Computed values

formula	symmetry	system	theory	remark	result
alpha-VIr	Cmmm	-	r2SCAN+SOC	-	N(E) within ~0.2 eV of E$_{F}$ 0.531 states/eV per atom; average v$_{F}$ 2.933 10⁵ m/s
BaZn$_{2}$Sb$_{2}$	-	(100)-cut slab, film thickness ~13 Å, plane indexed on the ordered lattice, Cu replacing the outermost Zn atoms	optB88-vdW	doubtful	N(E) within ~0.2 eV of E$_{F}$ 0.280 states/eV per atom
monoclinic Ta$_{3}$NbV	C2/m	-	OFR2	-	N(E) within ~0.2 eV of E$_{F}$ 1.466 states/eV per atom
orthorhombic HfNiGe$_{2}$(100) surface	Pmn2$_{1}$	5.8 Å thick film	r2SCAN	-	N(E) within ~0.2 eV of E$_{F}$ 0.468 states/eV per atom
LaPdSb$_{2}$	-	(100)-cut slab, around 9 angstroms thick, outermost antimony swapped out for bismuth	HSE06	-	N(E) within ~0.2 eV of E$_{F}$ 0.498 states/eV per atom
SrCuZn3	Cmcm	(100) surface, 9.0 Å film	PBEsol	-	N(E) within ~0.2 eV of E$_{F}$ 0.594 states/eV per atom
monoclinic HfTa$_{2}$TiSe$_{8}$	Cm	two-dimensional (2D) nanosheet, 2L	HSE06+D3(BJ)	-	N(E) within ~0.2 eV of E$_{F}$ 0.340 states/eV per atom
RhPt2	I41/amd	(001) surface, 17.4 Å film	WC	-	N(E) within ~0.2 eV of E$_{F}$ 1.836 states/eV per atom
tetragonal Ta$_{5}$W$_{4}$(110) surface	I4/mmm	20.5 Å thick film	HSE06	-	N(E) within ~0.2 eV of E$_{F}$ 0.649 states/eV per atom
Ta2WS5Se	Cm	sheet, 2 layers	LDA	-	N(E) within ~0.2 eV of E$_{F}$ 0.578 states/eV per atom
orthorhombic Cr$_{4}$Ni(010) surface	Fmmm	7.7 Å thick film	HSE06	-	N(E) within ~0.2 eV of E$_{F}$ 0.674 states/eV per atom
monoclinic Sc$_{6}$Sb$_{5}$Te(010) surface	C2/m	12.3 Å thick film	HSE06	-	N(E) within ~0.2 eV of E$_{F}$ 0.299 states/eV per atom
ScAuAgGa	-	(110)-cut slab, around 9 angstroms thick, outermost silver swapped out for lithium	HSE06	doubtful: the average over energy may be far from the value at the Fermi level itself, and can even change the other way	N(E) within ~0.2 eV of E$_{F}$ 0.282 states/eV per atom
tetragonal Sc$_{5}$SiSe$_{4}$(100) surface	I4/m	17.1 Å thick film	optB88-vdW	-	N(E) within ~0.2 eV of E$_{F}$ 0.504 states/eV per atom
rutile CrO2	P42/mnm	-	PBEsol	-	N(E) within ~0.2 eV of E$_{F}$ 0.269 states/eV per atom; degree of spin polarisation around E$_{F}$ 100 %; largest single-site spin moment (m$_{max}$) 1.993 μ_B
In8Se	-	(100) film, about 11 Å thick, with Ga for the outermost In	r2SCAN	-	N(E) within ~0.2 eV of E$_{F}$ 0.401 states/eV per atom
Sr2ZnGa2	C2/m	(010) surface, 4.7 Å film	r2SCAN	-	N(E) within ~0.2 eV of E$_{F}$ 0.582 states/eV per atom
hexagonal NiIn$_{6}$Bi$_{2}$(10$\bar{1}$0) surface	P$\bar{6}$2m	20.6 Å thick film	LDA	doubtful	N(E) within ~0.2 eV of E$_{F}$ 0.447 states/eV per atom
orthorhombic Ca$_{3}$Zn(100) surface	Pnma	7.9 Å thick film	N12	-	N(E) within ~0.2 eV of E$_{F}$ 1.116 states/eV per atom
Pt5Au4	I4/mmm	(110) surface, 12.0 Å film	HSE06	-	N(E) within ~0.2 eV of E$_{F}$ 0.580 states/eV per atom
tetragonal SrPdAuSn$_{2}$(100) surface	P4/nmm	9.3 Å thick film	HSEsol	-	N(E) within ~0.2 eV of E$_{F}$ 0.450 states/eV per atom
rhombohedral Ta$_{3}$W$_{3}$Mo	R3m	-	PBEsol	-	N(E) within ~0.2 eV of E$_{F}$ 0.584 states/eV per atom; isotropic shear modulus μ (Hill approximation) 94.77 GPa; Young's modulus (Voigt–Reuss–Hill average) 254.2 GPa; elastic stiffness constant C$_{11}$ 392.4 GPa; elastic stiffness constant C$_{12}$ 198.1 GPa; elastic stiffness constant C$_{13}$ 212.3 GPa
hexagonal Co$_{2}$AgAl(11$\bar{2}$0) surface	P$\bar{6}$m2	6.7 Å thick film	HSE06	-	N(E) within ~0.2 eV of E$_{F}$ 0.210 states/eV per atom; degree of spin polarisation around E$_{F}$ 6.69 %; largest single-site spin moment (m$_{max}$) 2.008 μ_B
L12 Pd$_{3}$Ag(111) surface	-	6.8 Å thick film	vdW-DF-cx	doubtful	N(E) within ~0.2 eV of E$_{F}$ 1.434 states/eV per atom
rhombohedral Cu$_{6}$Al(11$\bar{2}$0) surface	R$\bar{3}$m	6.5 Å thick film	HSE06	doubtful	N(E) within ~0.2 eV of E$_{F}$ 0.140 states/eV per atom
monoclinic Au$_{2}$SnBi$_{2}$	P2$_{1}$/m	-	r2SCAN	-	N(E) within ~0.2 eV of E$_{F}$ 0.364 states/eV per atom
Cr$_{2}$B	-	(010)-cut slab, with a thickness of about 7 Å	r2SCAN	-	N(E) within ~0.2 eV of E$_{F}$ 1.035 states/eV per atom
tetragonal W$_{2}$CoPt	I4/mmm	-	HSE06	-	N(E) within ~0.2 eV of E$_{F}$ 0.475 states/eV per atom; average v$_{F}$ 6.383 10⁵ m/s
trigonal Ta$_{2}$WMoC$_{4}$(11$\bar{2}$0) surface	P3m1	4.4 Å thick film	HSE06	-	N(E) within ~0.2 eV of E$_{F}$ 0.288 states/eV per atom
orthorhombic Ti$_{2}$AlO$_{5}$(001) surface	Cmcm	19.3 Å thick film	optPBE-vdW	-	N(E) within ~0.2 eV of E$_{F}$ 0.508 states/eV per atom
tetragonal MoAl$_{4}$(101) surface	I4/m	12.4 Å thick film	HSE06	-	N(E) within ~0.2 eV of E$_{F}$ 0.363 states/eV per atom
W3GeSi5	I4mm	-	PBEsol	-	N(E) within ~0.2 eV of E$_{F}$ 0.107 states/eV per atom; isotropic shear modulus μ (Hill approximation) 191.7 GPa; Young's modulus (Voigt–Reuss–Hill average) 447.7 GPa; elastic stiffness constant C$_{11}$ 429.5 GPa; elastic stiffness constant C$_{12}$ 123.1 GPa; elastic stiffness constant C$_{13}$ 99.57 GPa